Simulation summary

| crystal | symmetry | method | calculated VBM–CBM gap [eV] | experiment |
|---|---|---|---|---|
| Cu2GeSe3 | Cm | hybrid DFT (HSE06) | 0.00 | Cu2GeSe3 (Imm2): band gap = 0.78 eV (direct) |